Q: What does r2SCAN-D4//ωB97X-D3(BJ) give for the gas-phase dissociative ionization e⁻ + SiMe(NMe2)2 → SiMe(NMe2) + NMe2⁺ (rearranged) + 2 e⁻ (remark: not checked against measurements)?
A: The thermochemical threshold energy at 0 K is 8.25 eV.

Task: estimate the ωB97M-V/C-PCM//B3LYP-D4 result for the In-Sb hydrolysis step in acidic wet etching of InSb (modeled by the InCl2(H2O)-SbH2 cluster) with aqueous H3O⁺ (3 extra explicit H2O, [etchant] = 1 M, hydrolysis pathway) (remark: this method missed its lab check; the change with temperature is unreliable; the metal has fewer neighbors than in many solids, so may react far more easily than its film; the metal may hold too few waters; ωB97M-V's barriers on metals are below measured ones).
Answer: log10 of the Eyring rate per bond in s⁻¹ (80 °C, 1 mol/L of etchant) -5.7 and log10 of the Eyring rate per bond in s⁻¹ (160 °C, 1 mol/L of etchant) -4.1

Q: What does r2SCAN+rVV10 give for a bilayer of H-WSTe (Te-W-S from the bottom) on H-WSTe (S-W-Te from the bottom) in AbA CbC stacking (sites lettered from the bottom, anions in capitals) (remark: not checked against measurements)?
A: The theoretical band gap is 1.2 eV.

Q: What does DFT-PBEsol give for diffusion of the interstitial H along the coincidence interface of C54 TiSi2(001) with N-terminated wurtzite AlN(000-1) (4 surface cells matched to 9, twisted by 0.1°, AlN under 2.5% and 1.9% strain, shortest axis taken as a and longest as c) (remark: the same calculation in r2SCAN missed its lab check; an idealized interface; some host atoms leave their sites in the lowest form)?
A: The migration barrier (along [110]) is 1.00 eV, the migration barrier (in the plane, perpendicular to [110]) is 1.05 eV, the migration barrier in the easiest direction minus the bulk's is 0.56 eV and the migration barrier in the easiest direction minus the bulk's, plus the segregation energy is -0.21 eV.

Task: estimate the DD-r2SCAN result for the P_Ge-V_Ge complex in diamond-cubic Ge (N↑ − N↓ equivalent to 0 μB at q = -1 and 1 μB at q = -2) (remark: the spin is unsure; depends on the cell's size).
Answer: mass-weighted displacement ΔQ between the charge states (-1/-2) 1.75 amu^½ Å and largest displacement of an atom between the charge states (-1/-2) 0.08 Å

Task: estimate the rev-vdW-DF2 result for SiH2Cl2(ads) → SiH2Cl(ads) + Cl(ads) on Si-terminated IrSi(011), axes b < a < c, at an F precoverage of 5.1 nm⁻² (periodic surface cell of 1.57 square nanometres) (remark: this method missed its lab check on clean surfaces' barriers; only an estimate, as no saddle converged).
Answer: reverse activation barrier from the separately adsorbed products 1.10 eV

Q: What does binary-encounter-Bethe (BEB) theory on Hartree-Fock orbitals with an ωB97M-V threshold give for gaseous SOF3 (name: trifluorooxosulfur) (remark: this method missed its lab check)?
A: The peak total electron-impact ionization cross section is 6.26 Å².

Q: What does hybrid DFT (HSE06) give for Fe substituting for Ga together with added H near the amorphous SiO2/amorphous InGaZnO4 interface (structural model 2) (distance from interface 1 into the amorphous InGaZnO4: 4.1 Å) (remark: one site in one model; includes a wider rearrangement of the stack; an unsure charge correction; not checked against measurements)?
A: The binding energy (positive if bound) relative to a free H atom (charge +2 before and after) is 4.82 eV, the binding energy (positive if bound) relative to a free H atom (charge +1 before and after) is 4.58 eV and the binding energy (positive if bound) relative to a free H atom (Fermi level at the VBM of amorphous InGaZnO4) is 4.82 eV.

Q: What does DFT (r2SCAN) give for the complex formed by a P-on-Si substitution and a vanadium-on-Si substitution in 4H-CSi (No. 186) (lowest formation energy configuration for each q) (remark: not checked against measurements)?
A: The transition level above valence band (+1/0) is 1.30 eV, the pressure coefficient of the transition level's height above the valence band (+1/0) is 12 meV/GPa and the pressure coefficient of the transition level's depth below the conduction band (+1/0) is -10 meV/GPa.

Q: What does HSE06 on r2SCAN geometries give for a Zn atom (bonded to 5 O; 3.54 Å from the defect) at interstitial H (charge -1; as H on metal; nearest metals Zn at 1.7 Å, In at 1.9 Å, Zn at 2.2 Å, Zn at 3.3 Å and Zn at 3.3 Å) in a-InGaZnO (In:Ga:Zn = 5:1:6) (remark: such values missed their lab check; a learned potential made the glass; usually not the lowest form at this charge)?
A: The quadrupole coupling C_Q of ⁶⁷Zn is -9.0 MHz.

Q: What does optB86b-vdW on r2SCAN geometries give for W migration by the vacancy mechanism in ZrSi2 (Cmcm) (on Zr's site, paired with a vacancy of Zr, axes c < a < b) (remark: not checked against measurements)?
A: The solute-vacancy binding energy (positive if they attract) is 0.41 eV.

Q: What does ωB97X-D3(BJ) give for gaseous CoFCl(tmeda) (name: chlorofluoro(tetramethylethylenediamine)cobalt)?
A: The Hirshfeld spin population on the Cl atom is 0.09 and the Hirshfeld spin population on the tetramethylethylenediamine ligand is 0.14.

Task: estimate the harmonic transition-state theory on rev-vdW-DF2 result for the reaction RhF6* → RhF5* + F* on Rh(111) precovered with 15.9 Zn per nm² (1.01 nm² cell) (remark: this method missed its lab check on clean surfaces' barriers; it may split as it lands; may be too fast, as any rise to the separated fragments isn't counted; further bonds break past the saddle).
Answer: log10 of the forward rate constant in s⁻¹ (200 °C) 10.8, log10 of the forward rate constant in s⁻¹ (300 °C) 11.3 and log10 of the forward rate constant in s⁻¹ (400 °C) 11.6

Q: What does r2SCAN+rVV10 give for a surface Zr atom (bonded to 6 O, and to Cl of the adsorbate; 1.3 Å below the adsorbate-free surface's top heavy atom) beside intact adsorbed AlMe2Cl on pristine (-111) facet of m-ZrO2 (coverage 0.75 × 10¹⁴ cm⁻²)?
A: The shortest bond length Zr-O is 2.10 Å, the longest bond length Zr-O is 2.22 Å and the bond length Zr-Cl (to the adsorbate) is 2.72 Å.

Q: What does r2SCAN+rVV10//rev-vdW-DF2 give for the reaction Ti(CH3)2(Cp)* → Ti(CH3)2* + (Cp)* on Si/Ti-terminated Ti5Si3(0001) (remark: this method puts whole depositions too far uphill; run without spin, with rev-vdW-DF2's change with spin added; the program warned about an electronic state)?
A: The reaction energy (each species adsorbed separately) is 0.00 eV.

Task: estimate the DFT-PBEsol result for Os (P63/mmc) (in tension along [2-1-10], other stresses relaxed).
Answer: true tensile stress (at 13.8% tensile strain) 40.0 GPa and true tensile stress (at 15% tensile strain) 37.9 GPa

Task: estimate the RPBE on rescaled r2SCAN geometries result for cleavage through a sheet of Se on Ir sites in the (111) plane of Ir (Fm-3m) (3.91 Se per nm² or 1 per 4 primitive cells of the plane, neutral cell, cut between atomic planes 2.22 Å apart) (remark: not checked against measurements).
Answer: change in the rigid work of separation per Se atom (from the pure crystal's) -1.58 eV, peak traction (in rigid separation, estimated at r2SCAN's peak opening) 28.2 GPa and relative change in the peak traction (from the pure crystal's, estimated at r2SCAN's peak opening) -24.3 %

Task: estimate the hybrid DFT (HSE06) result for the C_Al-Ca_Al complex in α-Al2O3 (charge -1, spin 1/2, about C1 symmetry, nucleus: O with 1 C at 1.43 Å and 3 Al at 1.91 to 2.11 Å, 1.43 Å from the atom with the most spin).
Answer: isotropic ¹⁷O hyperfine coupling a -36.7 MHz, axial ¹⁷O hyperfine coupling b (A∥ = a + 2b) -10.3 MHz, quadrupole coupling eQVzz/h of ¹⁷O -7.53 MHz, field-gradient asymmetry η 0.27, net spin on the atom (in its Voronoi cell) 0.052 electrons and net s spin on the atom (in its PAW sphere) 0.004 electrons

Q: What does hybrid DFT (HSE06) give for Al on Ga's site next to Mn on Ga's site in wurtzite GaN (P63mc) (charge 0, spin 2, about Cs symmetry, nucleus: Al with 4 N at 1.87 to 1.90 Å, part of the defect, 3.2 Å from the atom with the most spin) (remark: the isotropic part lacks core polarization)?
A: The isotropic ²⁷Al hyperfine coupling a is 2.83 MHz and the axial ²⁷Al hyperfine coupling b (A∥ = a + 2b) is 0.58 MHz.

Q: What does r2SCAN+rVV10 give for a top Al atom (originally bonded to 6 F) carrying 1 NH2 (the surface has 1 F fewer) on α-AlF3(01-12) at its sixfold site (1.92 nm² cell)?
A: The Bader charge of the Al atom is 2.63 e, the total Bader charge of the ligands is -0.77 e, the outward displacement of the Al atom is 0.06 Å, the length of the Al atom's shortest bond to the surface is 1.86 Å and the number of the Al atom's remaining bonds to the surface is 4.

Q: What does hybrid DFT (HSE06) give for F on O's site in ZrSiO4 (I41/amd) (net spin 0 μB at charge +1 and 1 μB at charge 0) (remark: one charge is never the lowest (negative U); from an extrapolated curve; such values missed their lab check)?
A: The relaxation energy (charge 0, from the geometry of charge +1) is 0.81 eV and the Huang Rhys factor (charge 0, from the geometry of charge +1) is 15.

Task: estimate the binary-encounter-Bethe (BEB) theory on G0W0 levels//ωB97X-D3(BJ) result for gaseous TeH(SH) (name: hydrido(sulfanyl)tellurium) (remark: not checked against measurements).
Answer: electron energy at the peak of the ionization cross section 54 eV

Task: estimate the harmonic transition-state theory on optB88-vdW//rev-vdW-DF2 result for the reaction Pt(CH2)(CH3)2(Cp)* → Pt(CH3)2(Cp)* + CH2* on Pt(111) (remark: the same calculation in rev-vdW-DF2 missed its lab check on barriers; an adsorbate's ring lies on the surface, and has nearly left its metal).
Answer: log10 of the forward rate constant in s⁻¹ (200 °C) 10.1, log10 of the forward rate constant in s⁻¹ (300 °C) 10.6, log10 of the forward rate constant in s⁻¹ (400 °C) 11.0 and log10 of the backward rate constant in s⁻¹ (300 °C, per site at unit coverages) 6.2

Q: What does ωB97M-V//ωB97X-D3(BJ) give for the BH(NiPr2)⁺ + H dissociation pathway of isolated BH2(NiPr2)⁺ (remark: not checked against measurements)?
A: The dissociation energy at 0 K is 1.62 eV.